When Ca on the Si site in 3C-silicon carbide (F-43m, No. 216) is calculated with HSE06 hybrid DFT, the E(0/+1) - E_VBM is 0.72 eV, the E_CBM - E(0/+1) is 1.51 eV, the E(-1/0) - E_VBM is 1.24 eV, the E_CBM - E(-1/0) is 0.99 eV, the E(-2/-1) - E_VBM is 1.74 eV and the E_CBM - E(-2/-1) is 0.49 eV. When a V atom occupying the molybdenum site next to adsorbed atomic hydrogen in a single 2H-MoS2 layer in vacuum is calculated with r2SCAN+rVV10 with spin–orbit coupling (remark: such values missed their lab check), the E(0/+1) - E_VBM is -0.30 eV, the E_CBM - E(0/+1) is 2.03 eV, the vacuum-aligned ε(+1/0) is -6.42 eV, the E(-1/0) - E_VBM is 2.02 eV, the E_CBM - E(-1/0) is -0.29 eV and the vacuum-aligned ε(0/-1) is -4.11 eV.